Compound & Symmetry & Case & Theory & Result & expt. \\
\hline
ordered Cd$_{0.625}$Hg$_{0.375}$S & No. 156 & -3% (0001) biaxial strain, out-of-plane dimension fixed & Stillinger-Weber (force field) & lowest zone-center optical phonon frequency (negative if imaginary) 26.81 cm^-1 & - \\
KB$_{2}$BiO$_{6}$ & No. 148 & - & PBEsol & lowest zone-center optical phonon frequency (negative if imaginary) 106.5 cm^-1; mean high-frequency relative permittivity 3.910; static refractive index n(0) averaged over directions 1.978; linear birefringence (e-ray index minus o-ray index) -0.508 & - \\
Cs4Na2AsP & P-6m2 & - & PBEsol & lowest zone-center optical phonon frequency (negative if imaginary) 30.15 cm^-1 & - \\
Cu$_{2}$HgGeS$_{2}$Te$_{2}$ & No. 5 & (010) in-plane biaxial strain of -2% & PET-OMat-S (machine-learned potential) & lowest zone-center optical phonon frequency (negative if imaginary) 33.81 cm^-1 & - \\
NaAuS$_{3}$ (sodium gold sulfide) & No. 15 & - & r²SCAN & lowest zone-center optical phonon frequency (negative if imaginary) -26.15 cm^-1 & - \\
MgHg3SeTe3 & R3m & - & r²SCAN & lowest zone-center optical phonon frequency (negative if imaginary) 17.75 cm^-1 & - \\
BaTa$_{2}$As$_{2}$O$_{11}$ & No. 166 & (11$\bar{2}$0) in-plane biaxial strain of -1.2% & PBEsol & lowest zone-center optical phonon frequency (negative if imaginary) -82.26 cm^-1; mean high-frequency relative permittivity 3.983; static refractive index n(0) averaged over directions 1.996 & - \\
Pt$_{2}$RhZn intermetallic & No. 25 & - & PBEsol & lowest zone-center optical phonon frequency (negative if imaginary) 79.17 cm^-1; EPC constant λ 0.637; electron mean free path at 300 K 3.456 nm & - \\
Ni$_{2}$C (nickel carbide) & No. 140 & at a pressure of 8 GPa & HSE06 & lowest zone-center optical phonon frequency (negative if imaginary) -132.6 cm^-1 & - \\
V$_{3}$C$_{4}$ (vanadium carbide) & No. 71 & constrained to the V$_{3}$B$_{4}$ lattice & PET-OMAD-S (machine-learned potential) & lowest zone-center optical phonon frequency (negative if imaginary) -74.76 cm^-1 & - \\
RbClF$_{2}$ & No. 12 & - & PBEsol & lowest zone-center optical phonon frequency (negative if imaginary) 70.84 cm^-1; mean high-frequency relative permittivity 2.116; static refractive index n(0) averaged over directions 1.455 & - \\
dinickel boride & No. 140 & - & LDA & lowest zone-center optical phonon frequency (negative if imaginary) 154.6 cm^-1 & - \\
NaBiHf$_{2}$O$_{6}$ (sodium bismuth hafnium oxide) & No. 44 & uniaxial [001] strain of +2%, laterally clamped & r²SCAN & lowest zone-center optical phonon frequency (negative if imaginary) 30.73 cm^-1 & - \\
2H-gold & - & +0.5% strain applied along the [11$\bar{2}$0] axis & r²SCAN & lowest zone-center optical phonon frequency (negative if imaginary) 33.35 cm^-1 & - \\
CsRb$_{3}$AuICl$_{2}$ & No. 6 & - & MACE-MPA-0+D3(BJ) (machine-learned potential) & lowest zone-center optical phonon frequency (negative if imaginary) 21.25 cm^-1 & - \\
Sc$_{2}$Co$_{3}$Pt intermetallic & No. 166 & - & SevenNet-l3i5 (machine-learned potential) & lowest zone-center optical phonon frequency (negative if imaginary) 55.84 cm^-1 & - \\
NaN3 & I4/mcm & - & r²SCAN+D3(BJ)-ATM & lowest zone-center optical phonon frequency (negative if imaginary) 133.3 cm^-1; mean high-frequency relative permittivity 2.730; static refractive index n(0) averaged over directions 1.652; linear birefringence (e-ray index minus o-ray index) -0.299 & NaN3 (R-3m): electronic permittivity = 2.2, refractive index = 1.52 (along c), size of the birefringence = 0.36 (at 589 nm) \\
TiTaMo$_{4}$ intermetallic & No. 65 & - & EAM (force field) & lowest zone-center optical phonon frequency (negative if imaginary) 119.3 cm^-1 & - \\
SNF & No. 114 & at a pressure of 4 GPa & r²SCAN+D3(BJ) & lowest zone-center optical phonon frequency (negative if imaginary) 76.84 cm^-1 & - \\
La$_{2}$RhPd intermetallic & No. 123 & - & PET-OMat-S (machine-learned potential) & lowest zone-center optical phonon frequency (negative if imaginary) 38.88 cm^-1 & - \\
Ba$_{2}$Ni$_{2}$SnSbGe$_{4}$ & No. 38 & - & PBEsol & lowest zone-center optical phonon frequency (negative if imaginary) 66.51 cm^-1 & - \\
LuO$_{3}$ (lutetium oxide) & No. 63 & - & PBEsol & lowest zone-center optical phonon frequency (negative if imaginary) -228.5 cm^-1 & - \\
Hf$_{2}$PtS$_{6}$ (hafnium platinum sulfide) & No. 164 & +1% strain applied along the [11$\bar{2}$0] axis & HSE06+D3 & lowest zone-center optical phonon frequency (negative if imaginary) 16.02 cm^-1 & - \\
AlGaTe3 & Cmc21 & - & HSE06+D3(BJ) & lowest zone-center optical phonon frequency (negative if imaginary) 40.69 cm^-1 & - \\
KGeO2H & Cmcm & - & r²SCAN & lowest zone-center optical phonon frequency (negative if imaginary) -28.11 cm^-1; mean high-frequency relative permittivity 2.178; static refractive index n(0) averaged over directions 1.476 & - \\
Li2GaScO4 & I-4 & on the lattice of Li2GaAlO4 & PBEsol & lowest zone-center optical phonon frequency (negative if imaginary) 208.0 cm^-1 & - \\
chlorine azide & No. 36 & - & HSE06+D3 & lowest zone-center optical phonon frequency (negative if imaginary) 58.74 cm^-1 & - \\
AgAl$_{2}$O$_{3}$Br & No. 8 & - & HSE06 & lowest zone-center optical phonon frequency (negative if imaginary) 36.95 cm^-1 & - \\
Sc$_{2}$B (scandium boride) & No. 164 & - & rVV10 & lowest zone-center optical phonon frequency (negative if imaginary) 159.3 cm^-1 & - \\
MoTa$_{3}$ intermetallic & No. 71 & at a pressure of 8 GPa & LDA & lowest zone-center optical phonon frequency (negative if imaginary) 138.1 cm^-1 & - \\
Y$_{3}$AlO (yttrium aluminum oxide) & No. 221 & - & HSE06 & lowest zone-center optical phonon frequency (negative if imaginary) 155.5 cm^-1 & - \\
ordered Si$_{0.5}$Ge$_{0.5}$ & No. 186 & (10$\bar{1}$0) in-plane biaxial strain of +1% & GFN1-xTB (tight binding) & lowest zone-center optical phonon frequency (negative if imaginary) 53.84 cm^-1 & - \\